Relaxed structures from a DFT study of these cases:
- an N vacancy with added H near the interface of Si3N4 on the polar faces of GaN
- an N vacancy near the interface of Si3N4 on the polar faces of GaN

They can include metastable forms and reference structures, such as a clean host or a free molecule. Learned potentials proposed many of the starting structures, and made any amorphous part.

A periodic cell (Ga75H22N145Si50, charge -4), relaxed in r2SCAN:
292
Lattice="11.4786 0 0 -0.4415 11.4701 0 -0.2932 -0.2245 23.9293" pbc="T T T"
H 7.235 10.292 0.013
N 10.167 1.205 0.422
N 0.039 6.619 0.519
N 9.174 4.389 0.664
N 1.686 0.412 0.821
N 6.979 1.944 0.768
N 3.824 2.697 0.832
N 0.757 3.546 0.824
N 6.126 4.957 0.759
N 3.056 5.756 0.833
N 2.164 8.841 0.822
N 10.536 9.618 0.774
N 4.294 11.072 0.778
N 8.294 7.341 0.908
N 5.253 8.06 0.879
N 7.409 10.388 1.002
Ga 8.73 2.465 1.262
Ga 10.134 7.819 1.341
Ga 9.23 10.959 1.324
Ga 0.394 1.652 1.36
Ga 5.686 3.143 1.413
Ga 10.94 4.856 1.415
Ga 4.743 6.243 1.416
Ga 1.785 7.011 1.36
Ga 0.836 10.167 1.391
Ga 6.526 0.261 1.46
Ga 3.362 0.883 1.469
Ga 2.573 4.075 1.468
Ga 7.846 5.543 1.454
Ga 3.909 9.321 1.498
Ga 6.988 8.598 1.551
N 0.356 1.716 3.336
N 8.782 2.481 3.271
N 10.967 4.801 3.327
N 1.701 7.073 3.336
N 10.106 7.826 3.295
N 9.214 10.916 3.295
N 6.527 0.178 3.404
N 3.468 0.928 3.412
N 5.644 3.235 3.363
N 2.566 3.987 3.405
N 7.867 5.527 3.364
N 4.806 6.299 3.374
N 6.991 8.597 3.447
N 3.904 9.347 3.412
N 0.817 10.103 3.357
Ga 1.676 0.425 4.012
Ga 10.085 1.216 3.997
Ga 7.009 1.976 3.982
Ga 3.894 2.716 4.041
Ga 0.798 3.484 4.01
Ga 9.21 4.242 3.979
Ga 6.094 5.008 4.015
Ga 3.02 5.79 4.002
Ga -0.047 6.572 3.992
Ga 8.347 7.317 3.999
Ga 2.118 8.842 4.038
Ga 10.528 9.628 3.978
Ga 7.456 10.406 4.021
Ga 5.225 8.064 4.064
Ga 4.341 11.136 4.073
N 7.004 1.964 5.944
N 9.229 4.245 5.918
N 6.097 5.009 5.944
N -0.041 6.542 5.92
N 8.339 7.313 5.919
N 10.535 9.627 5.924
N 1.688 0.429 5.981
N 10.097 1.198 5.96
N 3.899 2.721 5.988
N 0.818 3.484 5.964
N 3.024 5.788 5.961
N 5.228 8.075 5.989
N 2.132 8.855 5.987
N 7.456 10.387 5.965
N 4.343 11.135 6.014
Ga 7.884 5.522 6.532
Ga 6.567 0.181 6.622
Ga 3.445 0.943 6.643
Ga 0.38 1.71 6.643
Ga 8.767 2.472 6.592
Ga 5.674 3.226 6.606
Ga 2.579 4.008 6.621
Ga 10.985 4.773 6.594
Ga 4.788 6.287 6.619
Ga 1.705 7.065 6.617
Ga 10.112 7.832 6.552
Ga 7.018 8.587 6.592
Ga 3.901 9.343 6.642
Ga 9.223 10.881 6.624
Ga 0.797 10.122 6.662
N 7.865 5.492 8.423
N 10.145 7.834 8.432
N 8.763 2.473 8.542
N 11.002 4.782 8.548
N 6.999 8.592 8.509
N 6.557 0.17 8.577
N 3.443 0.953 8.6
N 0.396 1.722 8.619
N 5.661 3.216 8.553
N 2.583 4.016 8.582
N 4.791 6.287 8.563
N 1.721 7.078 8.563
N 3.905 9.337 8.585
N 0.793 10.126 8.636
N 9.223 10.894 8.577
Ga 9.201 4.294 9.112
Ga 10.089 1.208 9.204
Ga 6.997 1.959 9.196
Ga 3.9 2.744 9.232
Ga 6.14 5.008 9.157
Ga 3.021 5.806 9.224
Ga -0.076 6.614 9.155
Ga 8.347 7.29 9.241
Ga 5.281 8.072 9.193
Ga 2.135 8.857 9.25
Ga 7.464 10.341 9.211
Ga 4.33 11.129 9.188
Ga 1.697 0.424 9.31
Ga 0.83 3.518 9.256
Ga 10.475 9.58 9.329
H 8.955 8.583 10.249
N 9.189 4.372 11.036
N 10.068 1.294 11.144
N 6.123 4.991 11.102
N -0.178 6.764 11.088
N 5.38 8.07 11.136
N 4.288 11.107 11.133
N 6.99 1.971 11.169
N 3.904 2.789 11.198
N 2.992 5.856 11.174
N 2.196 8.861 11.214
N 7.443 10.429 11.164
N 1.761 0.498 11.314
N 0.819 3.591 11.256
N 10.672 9.883 11.403
Ga 7.891 5.865 11.496
Ga 10.925 4.955 11.628
Ga 6.501 0.149 11.716
Ga 8.764 2.613 11.685
Ga 4.83 6.285 11.711
Ga 3.535 1.002 11.843
Ga 5.692 3.259 11.778
Ga 1.612 7.105 11.818
Ga 7.309 8.546 11.825
Ga 4.012 9.271 11.762
Ga 9.152 11.031 11.848
Ga 0.349 1.763 11.855
Ga 2.6 4.098 11.924
Ga 9.886 8.148 11.864
Ga 0.992 10.161 12.036
H 0.185 1.583 13.398
N 6.088 -0.063 13.545
H 3.988 1.214 13.517
N 8.915 2.978 13.55
N 8.102 5.847 13.546
N 10.792 5.229 13.581
N 5.01 6.115 13.624
N 6.959 8.349 13.748
N 2.955 4.272 13.813
N 1.422 7.128 13.769
N 10.061 7.89 13.777
N 4.065 8.675 13.787
N 5.584 3.169 13.862
N 8.993 0.023 13.956
H -0.02 4.551 13.967
Si 9.122 4.622 14.024
N 1.611 9.83 13.999
H 6.555 3.396 14.101
Si 8.42 7.46 14.14
H 4.275 9.621 14.141
Si 5.493 7.614 14.236
Si 4.568 4.651 14.349
Si -0.197 6.845 14.295
H 0.426 2.683 14.428
Si 5.492 1.293 14.494
Si 2.399 8.339 14.497
H 9.301 10.992 14.474
Si 6.931 11.168 14.627
Si 8.778 1.729 14.695
N 0.542 3.4 15.154
N 7.191 1.375 15.255
Si 2.17 3.895 15.266
Si 0.889 10.597 15.262
N 1.5 0.808 15.504
N 9.186 4.368 15.709
N 10.661 10.643 15.677
N 4.619 0.416 15.915
N 10.059 1.85 15.899
N 3.355 2.717 15.854
N 8.463 7.827 15.895
N 5.67 7.621 15.959
N 6.573 10.171 15.954
Si 10.58 3.475 16.139
N 4.709 4.814 16.094
N -0.368 6.76 16.052
N 2.79 8.034 16.205
Si -0.135 0.814 16.259
Si 3.005 1.154 16.282
H 9.044 5.162 16.317
N 1.955 5.227 16.421
Si 7.028 8.57 16.432
Si 9.812 7.567 16.903
Si 4.36 7.917 16.938
N 1.278 10.043 16.917
Si 5.251 10.85 16.923
H 6.388 2.006 17.023
Si 4.537 3.317 16.968
Si 3.455 5.37 17.209
Si 0.5 5.724 17.167
Si -0.38 10.204 17.296
N 11.045 4.189 17.602
Si 2.495 9.163 17.608
N 4.235 9.566 17.567
N 5.692 2.331 17.705
H 6.812 6.041 17.834
N 2.578 1.334 17.931
N 10.314 8.906 17.946
N -0.171 0.323 17.986
N 9.402 6.426 18.107
N 4.053 6.673 18.123
N 6.854 0.109 18.181
N 3.509 3.977 18.202
N 7.079 8.754 18.158
H 2.02 0.601 18.339
H 8.735 2.122 18.592
N 0.609 6.715 18.607
Si 7.925 5.985 18.792
Si 2.671 2.714 18.931
Si 7.366 10.342 18.879
Si 10.041 3.87 19.037
Si 5.915 1.26 19.144
N 9.608 2.191 19.109
N 8.338 4.413 19.325
N 2.097 8.831 19.341
Si 10.35 0.681 19.405
Si 10.567 6.493 19.387
N 8.975 10.658 19.497
Si 10.11 9.284 19.645
Si 6.5 8.113 19.72
Si 4.273 6.258 19.836
N 1.292 3.014 19.945
Si 1.607 7.246 19.948
N 4.974 -0.075 19.95
N 3.801 2.284 20.125
N 10.915 4.947 20.07
N 5.422 4.885 20.165
N 7.495 6.846 20.248
N 2.567 5.838 20.284
N 9.899 7.76 20.323
N 4.894 7.905 20.282
N 6.633 9.742 20.318
N 6.39 2.462 20.358
Si 7.106 4.026 20.432
N 2.14 0.3 20.5
Si 1.112 4.629 20.611
N -0.033 9.877 20.604
Si 1.712 10.046 20.586
Si 3.771 0.723 20.796
Si 4.887 3.351 20.754
Si 4.778 9.727 20.803
Si 1.122 1.583 21.033
N 10.987 0.928 21.091
H -0.39 10.701 21.105
Si 8.692 7.357 21.473
H 0.168 8.21 21.52
N 0.706 7.345 21.55
N 3.133 9.862 21.672
Si 7.255 10.088 21.918
N 8.358 0.272 22.132
N 7.357 4.285 22.162
N 0.764 4.805 22.312
N 9.542 6.008 22.347
N 8.195 8.734 22.307
N 4.51 3.616 22.408
N 5.521 10.137 22.398
H 7.572 0.811 22.519
N 4.071 0.921 22.469
Si 9.823 1.221 22.507
N 1.671 2.286 22.514
N 10.117 3.012 22.5
H 5.489 6.088 22.554
Si -0.163 6.221 22.652
Si 8.966 4.372 22.831
Si 5.783 4.695 22.95
Si 3.416 2.386 23.047
Si 0.368 3.325 23.038
Si 4.043 10.811 22.968
H 1.929 8.621 23.729
H 10.187 9.395 23.681
H 7.942 7.267 23.828
H 4.991 7.89 23.789

A periodic cell (Ga75H22N145Si50, charge -3, net moment 1 μB), relaxed in r2SCAN:
292
Lattice="11.4786 0 0 -0.4415 11.4701 0 -0.2932 -0.2245 23.9293" pbc="T T T"
H 7.258 10.271 0.014
N 10.167 1.21 0.419
N 0.037 6.623 0.521
N 9.177 4.395 0.666
N 1.685 0.413 0.821
N 6.985 1.944 0.769
N 3.829 2.7 0.829
N 0.758 3.554 0.822
N 6.13 4.962 0.76
N 3.057 5.763 0.843
N 2.166 8.843 0.83
N 10.538 9.618 0.78
N 4.297 11.073 0.772
N 8.299 7.344 0.916
N 5.261 8.063 0.885
N 7.416 10.384 1.004
Ga 8.733 2.473 1.254
Ga 9.234 10.958 1.329
Ga 0.397 1.658 1.355
Ga 5.69 3.146 1.408
Ga 10.944 4.864 1.419
Ga 4.746 6.247 1.42
Ga 1.781 7.013 1.368
Ga 10.135 7.822 1.353
Ga 0.836 10.168 1.395
Ga 6.532 0.256 1.452
Ga 3.365 0.884 1.459
Ga 2.577 4.077 1.465
Ga 7.848 5.548 1.461
Ga 3.915 9.321 1.497
Ga 6.995 8.598 1.566
N 0.355 1.72 3.329
N 8.788 2.482 3.262
N 10.967 4.813 3.336
N 1.689 7.071 3.348
N 10.103 7.827 3.309
N 9.217 10.912 3.305
N 6.534 0.172 3.401
N 3.47 0.927 3.402
N 5.649 3.234 3.358
N 2.567 3.987 3.401
N 7.871 5.532 3.374
N 4.808 6.302 3.382
N 3.911 9.343 3.413
N 0.811 10.103 3.364
N 6.999 8.592 3.462
Ga 1.676 0.429 4
Ga 10.087 1.214 3.992
Ga 7.012 1.972 3.969
Ga 3.895 2.715 4.029
Ga 0.798 3.489 4.003
Ga 9.211 4.242 3.979
Ga 6.096 5.006 4.014
Ga 3.018 5.79 3.996
Ga -0.058 6.583 4.026
Ga 8.352 7.317 4.027
Ga 2.121 8.842 4.031
Ga 10.526 9.621 3.998
Ga 7.457 10.4 4.034
Ga 5.234 8.065 4.077
Ga 4.343 11.137 4.063
N 7.005 1.956 5.934
N 9.226 4.239 5.92
N 6.099 5.003 5.944
N 1.687 0.431 5.969
N 10.097 1.192 5.956
N 3.897 2.719 5.976
N 0.814 3.487 5.958
N 3.019 5.787 5.955
N -0.069 6.566 5.972
N 8.343 7.308 5.958
N 5.242 8.075 6.012
N 2.137 8.854 5.977
N 10.529 9.61 5.959
N 7.455 10.37 5.988
N 4.343 11.137 6.004
Ga 7.882 5.511 6.541
Ga 6.564 0.176 6.613
Ga 3.445 0.943 6.629
Ga 0.378 1.709 6.633
Ga 8.766 2.463 6.584
Ga 5.671 3.216 6.59
Ga 2.577 4.004 6.61
Ga 10.982 4.77 6.595
Ga 4.785 6.279 6.608
Ga 1.707 7.068 6.608
Ga 7.03 8.572 6.646
Ga 3.902 9.347 6.627
Ga 0.807 10.124 6.64
Ga 9.22 10.882 6.629
Ga 10.081 7.843 6.654
N 7.859 5.457 8.434
N 8.762 2.452 8.534
N 5.654 3.195 8.537
N 11.001 4.781 8.546
N 6.553 0.159 8.571
N 3.445 0.95 8.587
N 0.392 1.715 8.609
N 2.582 4.007 8.571
N 4.789 6.274 8.551
N 1.72 7.079 8.55
N 10.065 7.867 8.612
N 7.043 8.55 8.603
N 3.903 9.339 8.568
N 0.821 10.134 8.614
N 9.222 10.884 8.591
Ga 9.209 4.261 9.107
Ga 6.121 4.978 9.141
Ga 10.09 1.203 9.205
Ga 6.995 1.952 9.187
Ga 3.897 2.735 9.223
Ga 0.833 3.506 9.248
Ga 3.019 5.792 9.21
Ga -0.061 6.6 9.159
Ga 5.252 8.062 9.17
Ga 2.141 8.848 9.241
Ga 7.454 10.353 9.209
Ga 4.324 11.127 9.181
Ga 1.707 0.434 9.299
Ga 10.546 9.649 9.312
Ga 8.315 7.165 9.361
N 9.217 4.323 11.028
N 10.067 1.253 11.145
N 6.129 4.968 11.084
N 0.003 6.652 11.079
N 5.205 8.066 11.105
N 4.276 11.111 11.128
N 6.99 1.97 11.159
N 3.908 2.77 11.19
N 0.835 3.541 11.25
N 3.034 5.803 11.159
N 2.152 8.85 11.206
N 7.418 10.437 11.164
N 1.753 0.479 11.306
N 10.649 9.846 11.352
Ga 7.901 5.806 11.46
Ga 10.957 4.893 11.622
H 8.629 8.303 11.562
Ga 6.483 0.171 11.713
Ga 8.77 2.58 11.68
Ga 4.837 6.251 11.701
Ga 6.985 8.59 11.726
Ga 3.522 0.997 11.848
Ga 5.69 3.246 11.775
Ga 1.723 7.056 11.835
Ga 10.214 7.992 11.767
Ga 3.927 9.305 11.771
Ga 0.345 1.733 11.858
Ga 2.607 4.063 11.92
Ga 9.134 11.002 11.858
Ga 0.973 10.158 12.029
H 0.174 1.566 13.401
N 6.086 -0.054 13.54
H 3.984 1.22 13.522
N 8.918 2.985 13.536
N 8.141 5.878 13.46
N 10.809 5.23 13.564
N 5.025 6.116 13.613
N 6.973 8.34 13.649
N 10.067 7.885 13.682
N 2.955 4.279 13.806
N 1.436 7.133 13.767
N 4.066 8.689 13.78
N 8.997 0.027 13.949
N 5.583 3.174 13.853
H -0.01 4.555 13.974
Si 9.136 4.633 13.984
N 1.601 9.832 13.993
H 6.555 3.396 14.093
Si 8.433 7.478 14.099
H 4.282 9.631 14.143
Si 5.501 7.62 14.209
Si 4.569 4.656 14.344
Si -0.189 6.85 14.272
H 0.427 2.685 14.424
Si 5.482 1.301 14.491
Si 2.401 8.35 14.501
H 9.301 11.003 14.481
Si 6.933 11.191 14.62
Si 8.779 1.742 14.689
N 0.54 3.409 15.143
N 7.192 1.39 15.244
Si 2.17 3.902 15.261
Si 0.891 10.61 15.259
N 1.502 0.82 15.502
N 9.182 4.397 15.672
N 10.662 10.657 15.674
N 3.357 2.727 15.849
N 8.474 7.857 15.844
N 4.621 0.424 15.911
N 10.056 1.865 15.894
N 5.689 7.641 15.928
N 6.579 10.18 15.936
N -0.374 6.787 16.024
Si 10.571 3.494 16.121
N 4.708 4.824 16.086
N 2.798 8.041 16.199
Si -0.134 0.829 16.258
Si 3.007 1.165 16.282
H 9.039 5.185 16.288
N 1.951 5.24 16.409
Si 7.04 8.588 16.424
Si 9.81 7.588 16.884
Si 4.374 7.924 16.921
N 1.284 10.049 16.911
Si 5.256 10.859 16.914
H 6.39 2.02 17.018
Si 4.537 3.329 16.965
Si 0.495 5.744 17.15
Si 3.453 5.382 17.201
Si -0.374 10.218 17.293
N 11.031 4.212 17.582
Si 2.504 9.171 17.603
N 4.247 9.571 17.554
N 5.692 2.341 17.699
H 6.806 6.051 17.823
N 2.581 1.345 17.929
N 10.308 8.921 17.932
N -0.168 0.336 17.985
N 9.393 6.445 18.082
N 4.065 6.683 18.108
N 7.092 8.762 18.145
N 6.857 0.117 18.169
N 3.505 3.989 18.195
H 2.029 0.609 18.341
H 8.734 2.131 18.603
N 0.603 6.734 18.588
Si 7.922 5.995 18.779
Si 2.67 2.725 18.929
Si 7.371 10.354 18.871
Si 10.04 3.882 19.026
Si 5.918 1.27 19.137
N 9.614 2.203 19.108
N 8.338 4.426 19.313
N 2.101 8.84 19.333
Si 10.351 0.692 19.406
Si 10.561 6.506 19.367
N 8.977 10.669 19.493
Si 10.108 9.294 19.636
Si 6.501 8.122 19.711
Si 4.274 6.268 19.825
N 4.975 -0.064 19.941
N 1.287 3.022 19.941
Si 1.602 7.257 19.937
N 3.798 2.297 20.125
N 10.914 4.963 20.055
N 5.422 4.895 20.16
N 7.495 6.855 20.237
N 2.563 5.85 20.267
N 9.896 7.768 20.31
N 4.895 7.916 20.269
N 6.635 9.75 20.307
N 6.392 2.473 20.351
Si 7.107 4.038 20.426
N 2.14 0.31 20.498
Si 1.109 4.641 20.603
N -0.032 9.885 20.59
Si 1.714 10.055 20.579
Si 3.772 0.733 20.791
Si 4.889 3.361 20.751
Si 4.778 9.736 20.795
Si 1.123 1.592 21.035
N 10.986 0.935 21.1
H -0.39 10.706 21.097
N 0.703 7.355 21.545
Si 8.692 7.365 21.465
H 0.163 8.22 21.512
N 3.135 9.87 21.663
Si 7.254 10.095 21.91
N 8.357 0.281 22.128
N 7.36 4.294 22.159
N 0.763 4.816 22.305
N 9.543 6.018 22.344
N 8.197 8.743 22.301
N 4.514 3.624 22.407
N 5.523 10.143 22.39
H 7.569 0.814 22.519
N 4.073 0.927 22.465
Si 9.814 1.236 22.502
N 1.672 2.295 22.514
N 10.118 3.022 22.5
H 5.492 6.098 22.556
Si -0.164 6.231 22.649
Si 8.966 4.383 22.83
Si 5.786 4.705 22.949
Si 3.421 2.393 23.044
Si 0.371 3.338 23.036
Si 4.045 10.816 22.961
H 1.927 8.62 23.738
H 10.184 9.389 23.687
H 7.949 7.269 23.835
H 5.006 7.892 23.795

A periodic cell (Ga75H22N145Si50, charge -2), relaxed in r2SCAN:
292
Lattice="11.4786 0 0 -0.4415 11.4701 0 -0.2932 -0.2245 23.9293" pbc="T T T"
H 7.246 10.273 0.014
N 10.161 1.213 0.422
N 0.032 6.621 0.527
N 9.176 4.393 0.67
N 1.68 0.413 0.822
N 6.983 1.944 0.772
N 3.828 2.7 0.83
N 0.756 3.554 0.825
N 6.126 4.964 0.759
N 3.051 5.764 0.845
N 2.161 8.843 0.829
N 10.533 9.619 0.776
N 4.295 11.074 0.773
N 8.296 7.343 0.916
N 5.258 8.063 0.885
N 7.412 10.384 1.003
Ga 8.73 2.477 1.248
Ga 9.229 10.957 1.323
Ga 6.527 0.256 1.449
Ga 0.396 1.661 1.354
Ga 5.687 3.149 1.404
Ga 10.943 4.864 1.418
Ga 4.742 6.248 1.416
Ga 1.777 7.015 1.369
Ga 10.13 7.824 1.35
Ga 0.832 10.168 1.392
Ga 3.362 0.884 1.455
Ga 2.575 4.077 1.463
Ga 7.843 5.547 1.459
Ga 3.91 9.322 1.495
Ga 6.991 8.597 1.562
N 0.35 1.724 3.328
N 8.786 2.483 3.256
N 10.962 4.818 3.334
N 1.681 7.073 3.349
N 10.096 7.829 3.307
N 9.212 10.915 3.299
N 6.528 0.174 3.398
N 3.464 0.928 3.399
N 5.644 3.236 3.356
N 2.562 3.989 3.4
N 7.865 5.532 3.373
N 4.801 6.303 3.38
N 3.904 9.345 3.411
N 0.804 10.104 3.363
N 6.993 8.594 3.461
Ga 1.67 0.431 3.995
Ga 10.084 1.217 3.987
Ga 7.007 1.975 3.96
Ga 3.889 2.716 4.024
Ga 0.793 3.493 3.999
Ga 9.206 4.245 3.973
Ga 6.088 5.009 4.008
Ga 3.011 5.793 3.992
Ga -0.066 6.588 4.027
Ga 8.345 7.319 4.021
Ga 2.114 8.844 4.028
Ga 10.52 9.622 3.995
Ga 7.451 10.403 4.024
Ga 5.226 8.067 4.07
Ga 4.337 11.139 4.058
N 6.999 1.961 5.926
N 9.217 4.244 5.917
N 6.088 5.006 5.941
N 1.678 0.435 5.964
N 10.089 1.198 5.95
N 3.888 2.722 5.971
N 0.804 3.494 5.954
N 3.007 5.793 5.954
N -0.085 6.574 5.978
N 8.331 7.312 5.956
N 5.23 8.078 6.006
N 2.127 8.857 5.977
N 10.517 9.61 5.961
N 7.449 10.377 5.979
N 4.337 11.14 6.001
Ga 7.869 5.513 6.53
Ga 6.557 0.183 6.603
Ga 3.437 0.946 6.623
Ga 0.372 1.716 6.625
Ga 8.759 2.467 6.577
Ga 5.661 3.217 6.582
Ga 2.568 4.008 6.604
Ga 10.973 4.776 6.592
Ga 4.773 6.282 6.601
Ga 1.693 7.073 6.609
Ga 7.014 8.582 6.621
Ga 3.891 9.352 6.621
Ga 0.798 10.128 6.635
Ga 9.214 10.89 6.621
Ga 10.063 7.847 6.662
N 7.841 5.461 8.43
N 8.754 2.463 8.528
N 5.645 3.194 8.53
N 10.99 4.793 8.549
N 4.774 6.278 8.549
N 6.55 0.165 8.565
N 3.441 0.952 8.582
N 0.386 1.725 8.602
N 2.574 4.012 8.567
N 1.696 7.085 8.557
N 10.02 7.87 8.643
N 7.017 8.568 8.581
N 3.892 9.342 8.566
N 0.81 10.138 8.611
N 9.217 10.895 8.585
Ga 9.201 4.268 9.096
Ga 6.099 4.974 9.131
Ga 10.087 1.216 9.196
Ga 6.988 1.957 9.179
Ga 3.887 2.737 9.219
Ga 0.826 3.515 9.243
Ga 3.001 5.797 9.204
Ga -0.086 6.613 9.16
Ga 5.237 8.066 9.153
Ga 2.131 8.856 9.237
Ga 7.453 10.366 9.188
Ga 4.32 11.131 9.175
Ga 1.701 0.443 9.291
Ga 8.249 7.177 9.306
Ga 10.537 9.662 9.311
N 9.204 4.351 11.022
N 10.066 1.279 11.135
N 6.112 4.961 11.079
N -0.078 6.701 11.091
N 5.277 8.057 11.098
N 4.289 11.106 11.122
N 6.994 1.966 11.154
N 3.906 2.776 11.186
N 0.827 3.564 11.245
N 3.012 5.82 11.156
N 2.172 8.852 11.204
N 7.446 10.428 11.156
N 1.76 0.498 11.297
N 10.667 9.891 11.361
Ga 7.868 5.761 11.472
Ga 10.949 4.908 11.631
H 8.692 8.303 11.586
Ga 6.492 0.168 11.711
Ga 8.767 2.595 11.677
Ga 4.822 6.247 11.699
Ga 7.016 8.637 11.744
Ga 3.531 1 11.845
Ga 5.685 3.236 11.779
Ga 1.696 7.07 11.831
Ga 3.958 9.295 11.763
Ga 0.349 1.75 11.854
Ga 2.604 4.069 11.924
Ga 10.277 8.094 11.861
Ga 9.149 11.043 11.877
Ga 1.014 10.186 12.036
H 0.173 1.574 13.394
N 6.105 -0.064 13.536
H 4.008 1.218 13.524
N 8.929 2.982 13.532
N 8.152 5.862 13.463
N 10.819 5.224 13.572
N 5.03 6.106 13.604
N 6.997 8.305 13.617
N 10.077 7.878 13.722
N 5.592 3.173 13.847
N 2.959 4.277 13.806
N 1.439 7.134 13.765
N 4.082 8.682 13.766
N 9.011 0.025 13.944
H -0.001 4.544 13.977
Si 9.148 4.621 13.996
N 1.617 9.832 13.994
H 6.562 3.394 14.091
Si 8.444 7.452 14.119
H 4.298 9.623 14.132
Si 5.509 7.607 14.2
Si 4.574 4.647 14.345
Si -0.172 6.834 14.297
H 0.436 2.676 14.433
Si 5.483 1.291 14.488
Si 2.413 8.347 14.5
H 9.317 11.005 14.481
Si 6.946 11.195 14.625
Si 8.791 1.743 14.692
N 0.547 3.405 15.147
N 7.203 1.389 15.241
Si 2.178 3.896 15.265
Si 0.9 10.604 15.263
N 1.509 0.814 15.503
N 9.19 4.386 15.68
N 10.67 10.649 15.676
N 3.368 2.721 15.846
N 4.63 0.415 15.909
N 10.066 1.858 15.895
N 5.7 7.641 15.915
N 8.475 7.841 15.851
N 6.594 10.173 15.931
N -0.366 6.774 16.037
Si 10.583 3.486 16.132
N 4.716 4.819 16.084
N 2.811 8.035 16.191
Si -0.126 0.821 16.264
Si 3.015 1.159 16.283
H 9.038 5.168 16.302
N 1.958 5.236 16.412
Si 7.048 8.583 16.434
Si 9.815 7.578 16.895
Si 4.385 7.917 16.915
N 1.291 10.038 16.911
Si 5.265 10.852 16.915
H 6.398 2.016 17.022
Si 4.545 3.323 16.967
Si 3.46 5.377 17.202
Si 0.504 5.731 17.164
Si -0.367 10.209 17.297
N 11.04 4.203 17.592
Si 2.514 9.163 17.605
N 4.257 9.562 17.55
N 5.698 2.335 17.701
H 6.811 6.043 17.828
N 2.586 1.341 17.928
N 10.311 8.914 17.935
N -0.162 0.327 17.991
N 9.397 6.435 18.089
N 4.077 6.679 18.105
N 7.096 8.756 18.15
N 6.861 0.11 18.169
N 3.511 3.984 18.194
H 2.034 0.605 18.341
H 8.737 2.124 18.617
N 0.607 6.728 18.597
Si 7.925 5.987 18.786
Si 2.674 2.721 18.93
Si 7.375 10.349 18.876
Si 10.046 3.874 19.037
Si 5.921 1.263 19.139
N 9.621 2.195 19.115
N 8.344 4.418 19.321
N 2.108 8.834 19.335
Si 10.355 0.682 19.413
Si 10.565 6.499 19.374
N 8.981 10.661 19.498
Si 10.112 9.287 19.64
Si 6.504 8.116 19.716
Si 4.28 6.263 19.826
N 4.978 -0.071 19.942
N 1.293 3.017 19.947
Si 1.608 7.253 19.945
N 3.804 2.291 20.124
N 10.919 4.956 20.064
N 5.427 4.889 20.162
N 7.498 6.849 20.242
N 2.569 5.845 20.27
N 9.9 7.762 20.315
N 4.898 7.911 20.271
N 6.638 9.745 20.311
N 6.396 2.465 20.355
Si 7.11 4.03 20.429
N 2.142 0.306 20.5
Si 1.115 4.636 20.607
N -0.027 9.88 20.592
Si 1.718 10.052 20.579
Si 3.775 0.729 20.792
Si 4.893 3.355 20.752
Si 4.781 9.73 20.797
Si 1.127 1.587 21.041
N 10.987 0.928 21.114
H -0.386 10.697 21.103
Si 8.695 7.361 21.469
H 0.167 8.218 21.517
N 0.706 7.353 21.553
N 3.138 9.866 21.666
Si 7.257 10.089 21.913
N 8.358 0.277 22.132
N 7.361 4.291 22.163
N 0.767 4.815 22.31
N 9.545 6.014 22.349
N 8.201 8.738 22.307
N 4.515 3.622 22.408
N 5.526 10.139 22.394
H 7.566 0.808 22.516
N 4.075 0.925 22.466
Si 9.807 1.241 22.501
N 1.672 2.291 22.521
N 10.118 3.021 22.504
H 5.492 6.1 22.556
Si -0.163 6.227 22.651
Si 8.966 4.382 22.832
Si 5.784 4.705 22.946
Si 3.422 2.391 23.043
Si 0.374 3.337 23.037
Si 4.047 10.814 22.96
H 1.923 8.618 23.737
H 10.175 9.385 23.684
H 7.946 7.27 23.835
H 5.002 7.893 23.795
